## BaSr2Ag3O6 (space group C2/m)
vdW-DF results
energy of formation: -1.80 eV/atom

## V2AlC MAX phase (space group P63/mmc), Pb substituting for V, 25% Pb
DFT-LDA results
remark: doubtful: the cells may differ in a second way, such as a distortion that only some of them made, so their differences needn't come from the stated change
density of states within about 0.4 eV of the Fermi level: 0.576 states/eV per atom

## Zn2SiF8 (space group C2/m, no. 12), (100) surface, film 8.7 angstroms in thickness
HISS results
ionization energy: 10.77 eV

## ordered ZnS0.75Te0.25 (space group R3m, no. 160), (11-20) surface, film 3.9 angstroms in thickness
GGA-PBEsol results
computed band gap: 2.74 eV

## AuCaSr2 (space group Pnma, no. 62)
PET-OMAD-S (machine-learned potential) results
remark: without LO-TO splitting
top optical phonon: 175 cm-1

## Ti2Sn (space group P63/mmc), Pb substituting for Ti (11-fold site), 1 in 24
HSE06 hybrid DFT results
substitution energy: 3.24 eV

## SnY5Se4 (space group I4/m, no. 87), substitutional tellurium on the selenium site, 1 out of 12
r2SCAN meta-GGA results
lattice constant a: 9.326 Å
lattice constant c: 5.894 Å
mean distance from the doped site to its 6 nearest neighbours: 3.065 Å
change in volume per atom: 1.394 %

## MnSb2O6 (space group P-31m), Bi substituting for Sb, 16.7% Bi
GGA-PBEsol results
net spin moment of the cell: 14.93 μB
largest spin moment on one atom: 4.213 μB